[r²SCAN with HSE06's shift] amorphous (In2O3)0.355(SnO2)0.369(SiO2)0.213(Al2O3)0.064 (remark: a learned potential made the glass): index of refraction at 633 nm = 1.969
[r²SCAN with HSE06's shift] La0.38Bi0.28Te0.34Ox glass (remark: a learned potential made the glass): index of refraction at 633 nm = 2.139
[r²SCAN with HSE06's shift] amorphous Si45C39N16 (at.%, ρ = 2.355 g/cm³) (remark: a learned potential made the glass; this method failed a lab check: refractive index): index of refraction at 633 nm = 2.493
[r²SCAN with HSE06's shift] amorphous (ZnO)0.528(In2O3)0.227(SiO2)0.245 (remark: a learned potential made the glass): index of refraction at 633 nm = 1.939
[r²SCAN with HSE06's shift] amorphous Al0.7Si0.14Hf0.09La0.07O1.256N0.239 (remark: a learned potential made the glass): index of refraction at 633 nm = 1.806
[r²SCAN with HSE06's shift] amorphous Si47B11C16N26 (at.%, ρ = 2.835 g/cm³) (remark: a learned potential made the glass; this method failed a lab check: refractive index): index of refraction at 633 nm = 3.051
[r²SCAN with HSE06's shift] amorphous (Al2O3)0.496(P2O5)0.212(SiO2)0.23(La2O3)0.062 (remark: a learned potential made the glass): index of refraction at 633 nm = 1.617
[r²SCAN with HSE06's shift] amorphous (In2O3)0.613(ZnO)0.29(HfO2)0.097 (remark: a learned potential made the glass): index of refraction at 633 nm = 2.133
[r²SCAN with HSE06's shift] amorphous In63Sn30Zn7 oxide (remark: a learned potential made the glass): index of refraction at 633 nm = 2.115
[r²SCAN with HSE06's shift] amorphous (In2O3)0.409(SnO2)0.485(Ga2O3)0.106 (remark: a learned potential made the glass): index of refraction at 633 nm = 2.082
[r²SCAN with HSE06's shift] amorphous H40C30Si20N10 (ρ = 2.137 g/cm³) (remark: a learned potential made the glass; this method failed a lab check: refractive index): index of refraction at 633 nm = 2.161
[r²SCAN with HSE06's shift] amorphous (In2O3)0.333(SiO2)0.4(ZnO)0.267 (remark: a learned potential made the glass): index of refraction at 633 nm = 1.886
[r²SCAN with HSE06's shift] amorphous In66Ga19Sn15 oxide (remark: a learned potential made the glass): index of refraction at 633 nm = 2.077
[r²SCAN with HSE06's shift] amorphous (ZnO)0.77(SiO2)0.23 (remark: a learned potential made the glass): index of refraction at 633 nm = 1.830
[r²SCAN with HSE06's shift] amorphous In66Hf28Zn6 oxide (remark: a learned potential made the glass): index of refraction at 633 nm = 2.090
[r²SCAN with HSE06's shift] amorphous (ZnO)0.75(HfO2)0.25 (remark: a learned potential made the glass): index of refraction at 633 nm = 2.024
[r²SCAN with HSE06's shift] amorphous (ZnO)0.74(SiO2)0.26 (remark: a learned potential made the glass): index of refraction at 633 nm = 1.808
[r²SCAN with HSE06's shift] amorphous (SnO2)0.609(MgO)0.228(Ga2O3)0.087(ZnO)0.076 (remark: a learned potential made the glass): index of refraction at 633 nm = 1.982
[r²SCAN with HSE06's shift] amorphous Si63P21Zn9La7 oxide (remark: a learned potential made the glass): index of refraction at 633 nm = 1.539
[r²SCAN with HSE06's shift] amorphous Si61H33N6 (ρ = 1.900 g/cm³) (remark: a learned potential made the glass; this method failed a lab check: refractive index): index of refraction at 633 nm = 3.226
[r²SCAN with HSE06's shift] amorphous (SnO2)0.554(ZnO)0.256(GeO2)0.164(In2O3)0.026 (remark: a learned potential made the glass): index of refraction at 633 nm = 2.024
[r²SCAN with HSE06's shift] amorphous (SnO2)0.713(In2O3)0.149(ZnO)0.138 (remark: a learned potential made the glass): index of refraction at 633 nm = 2.085
[r²SCAN with HSE06's shift] amorphous In40Zn32Sn28 oxide (remark: a learned potential made the glass): index of refraction at 633 nm = 2.108
[r²SCAN with HSE06's shift] amorphous (SnO2)0.647(In2O3)0.156(SiO2)0.139(HfO2)0.058 (remark: a learned potential made the glass): index of refraction at 633 nm = 2.019